Calculated properties

## Cd₂ZnS₂Se [Imm2]
LDA results
electron effective mass: 0.09 electron masses

## C8H6N2S6 [P21/c], at 1 GPa
r²SCAN+D3(BJ) results
electron effective mass: 0.58 electron masses